{"compound": "reaction Si2Cl6* → 2 SiCl3* on Si-terminated IrSi(011) (axes b < a < c) precovered with 2.5 CH2CHCH2 per nm²", "system": "cell cross-section 1.57 nm^2", "method": "optB88-vdW//rev-vdW-DF2", "remark": "the same calculation in rev-vdW-DF2 missed its lab check on clean surfaces' barriers; the barrier may be too high, as the path starts above the reactants' lowest state; the barrier may be too low, as DFT didn't follow the whole path", "Ea from the adsorbed reactant [eV]": 2.33, "Ea,app (from the gas-phase reactant) [eV]": 1.61}
{"compound": "4H-SiC", "system": "Cl at the C position, 4H polytype, C(h) site, neutral charge state, 1 unpaired electron, defect concentration 1×10²⁰ cm⁻³, directionally averaged", "method": "r2SCAN + T-matrix and Boltzmann transport", "remark": "this method missed its lab check; leaves out scattering by the defect's spin or reorientation", "suppression of the phonon thermal conductivity at 300 K [%]": 49, "additional thermal resistivity at 300 K [m K/kW]": 2.3}
{"compound": "amorphous oxide with a metal composition of In:Ga:Zn = 4:2:3", "system": "In atom (bonded to 4 O and 1 H; to 4 O without the defect; 2.03 Å from the defect) at an O vacancy holding one H (charge -1; as H on metal; the missing O was bonded to 2 In and 2 Zn; nearest metals In at 1.7 Å, In at 2.1 Å, Zn at 2.3 Å, Zn at 2.3 Å and In at 3.2 Å)", "method": "r²SCAN", "remark": "not checked against measurements; a learned potential made the glass; metals trap two of the electrons, and in HSE06 such forms are almost never as stable as charge +1; without the cell's charged background, about 0.2 eV higher per unit of positive charge; with the core hole its sign may differ", "initial-state In 1s core-level binding energy shift relative to the In average in the defect-free film [eV]": -0.42, "In 1s binding energy shift without final-state effects, relative to the same atom in the absence of the defect [eV]": -0.14}
{"compound": "amorphous indium niobium oxide (In:Nb = 5:1 in atomic ratio) with interstitial hydrogen", "system": "Fermi energy at EC, chemical potential set by ½H2", "method": "DD-PBE0", "remark": "a learned potential made the glass; not checked against measurements; single trapped electrons weren't searched, and may be lower in hybrids; some of its traps are shallow in r2SCAN, and may ionise in a larger cell", "σ of the defect formation energy E^f over all sampled sites for q = -1 [eV]": 0.39}
{"compound": "amorphous oxide with a metal composition of In:Ga:Zn = 3:1:1", "system": "O atom (neighbours Zn at 1.90 Å (which has 4 O), In at 2.15 Å (5 O), Zn at 2.17 Å (4 O), In at 2.20 Å (5 O); 2.13 Å from the defect) at an O vacancy holding one H (charge +1; as H on metal; the missing O was bonded to 2 In and 2 Zn; nearest metals Zn at 1.5 Å, In at 2.2 Å, In at 2.3 Å, Zn at 2.3 Å and Zn at 3.4 Å)", "method": "r2SCAN ΔSCF", "remark": "not checked against measurements; a learned potential made the glass; without the cell's charged background, about 0.2 eV higher per unit of positive charge", "O 1s core-level binding energy shift relative to the O average in the defect-free film [eV]": -0.65}
{"compound": "InGaZnO4 (amorphous, quench rate = 3 K/ps)", "system": "Ga atom (bonded to 4 O at 1.84 to 1.92 Å), defect-free, melt-quenched sample 6", "method": "r²SCAN", "remark": "such values missed their lab check; a learned potential made the glass", "⁷¹Ga QCC (C_Q) [MHz]": 11.5, "EFG asymmetry parameter η": 0.63}
{"compound": "a free-standing (100) film of 8 cation layers cut from tetragonal (P42/nmc) Hf0.5Zr0.5O2", "system": "indexed on a 3.6 × 3.6 × 5.2 Å cell, Hf and Zr in alternate planes, with 1 NH3 taken up on each face per 37 Å² cell", "method": "r2SCAN+rVV10", "remark": "not checked against measurements; it may have no barrier to the lower form; only metastable", "average M–NH2 bond length for surface NH2 coordinated to 1 cation [angstrom]": 2.10, "average Bader charge of surface NH2 bonded to 1 cation [e]": -0.61, "average metal–oxygen bond distance for surface O bonded to 3 cations [angstrom]": 2.10, "average Bader charge on surface O atoms bonded to 3 cations [e]": -1.31, "avg. M–OH bond length (surface OH, bound to 2 cations) [angstrom]": 2.20, "mean QTAIM charge of surface OH with 2 nearest-neighbour cations [e]": -0.73}
{"compound": "amorphous oxide with a metal composition of In:Ga:Zn = 5:1:6", "system": "O atom (bonded to 1 In and 3 Zn; 3.58 Å from the defect) at an O vacancy holding one H (charge -1; as H on metal; the missing O was bonded to 1 In, 1 Ga and 2 Zn; nearest metals Ga at 1.5 Å, Zn at 1.9 Å, In at 2.0 Å, Zn at 2.7 Å and Zn at 2.8 Å)", "method": "r²SCAN", "remark": "not checked against measurements; a learned potential made the glass; it may ionize in a larger cell; metals trap two of the electrons, and in HSE06 such forms are almost never as stable as charge +1; without the cell's charged background, about 0.2 eV higher per unit of positive charge; with the core hole its sign may differ", "initial-state O 1s core-level binding energy shift relative to the O average in the defect-free film [eV]": 0.28, "O 1s binding energy shift without final-state effects, relative to the same atom in the absence of the defect [eV]": -0.15}
{"compound": "monoclinic HfO2", "system": "pair made of C at the O position and Nb at the Hf position, charge -2, spin 1/2, on the O site with 4 Hf at a mean 2.20 Å, about C1 symmetry, nucleus: Nb with 1 C at 1.99 Å and 6 O at 2.10 to 2.36 Å, part of the defect and with the most spin", "method": "HSE06", "integrated spin magnetization in the atom's Voronoi volume [electrons]": 0.752, "s-projected spin magnetization within the atom's PAW sphere [electrons]": 0.004, "p-projected spin magnetization within the atom's PAW sphere [electrons]": 0.006, "d-projected spin magnetization within the atom's PAW sphere [electrons]": 0.731}
{"compound": "*BCl3 → *BCl2 + *Cl over Rh(100)", "method": "rev-vdW-DF2", "remark": "this method missed its lab check", "Ea from the adsorbed reactant [eV]": 0.05, "Ea,app (from the gas-phase reactant) [eV]": -1.58}
{"compound": "interstitial O near the interface of amorphous SiO2 on amorphous InGaZnO4 (model 2)", "system": "4.0 Å into the amorphous InGaZnO4 from interface 2, bonded to 2 In + 1 Zn at charge +2, bonded to 2 In + 1 Zn at charge -2", "method": "HSE06", "remark": "one site in one model; a metastable level; the glass itself may hold the carrier; the defect moves or rebonds away from this site; not converged with the cell's size; its depth differs with its charge; this method missed its lab check", "thermodynamic charge-state transition energy (0/-1) measured from the valence band top of amorphous InGaZnO4 [eV]": 2.26, "EC − Et (0/-1, a-InGaZnO4) [eV]": 0.36, "thermodynamic charge-state transition energy (0/-1) measured from the valence band top of amorphous SiO2 [eV]": 3.00, "EC − Et (0/-1, a-SiO2) [eV]": 4.47}
{"compound": "SiH3 adsorbed on Si-terminated tetragonal MoSi2(112) precovered with 2.4 (CH3)3CN per nm²", "system": "1.65 nm² cell", "method": "rev-vdW-DF2", "sum of net atomic Bader charges over the adsorbate [e]": -0.11, "ΔΦ_ads [eV]": 0.10, "harmonic ν_max of the adsorbate [1/cm]": 2211}
{"compound": "2% biaxially tensile-strained free-standing ML 2H-WSe2 containing one P_Se defect", "method": "HSE06", "remark": "the carrier is lower when delocalised; such values missed their lab check", "(1+/0) defect level above the top of the valence band [eV]": -0.34, "(1+/0) defect level below the bottom of the conduction band [eV]": 2.13, "CTL (+1/0) w.r.t. vacuum [eV]": -5.90}
{"compound": "RhSi", "space_group": "Pnma", "system": "vacancy-mediated migration of Ag, at a Si lattice site with a paired Si vacancy, cell axes ordered b < a < c", "method": "r²SCAN", "remark": "not checked against measurements", "Eb(solute–vacancy), with Eb > 0 for attraction [eV]": 0.54}
{"compound": "isolated Ta adatom at the A step of stepped Cu(111) (square microfacet)", "method": "RPBE", "remark": "the adatom is metastable, as it's lower once it enters or rearranges the surface; functionals disagree on its spin", "energy change on moving from the terrace to the foot of the step [eV]": -1.062}
{"compound": "Ta2C", "space_group": "P-3m1", "system": "In at the Ta position", "method": "r²SCAN", "remark": "not checked against measurements", "defect formation energy of dissolved In, chemical potentials fixed by bulk In and bulk Ta [eV]": 3.26}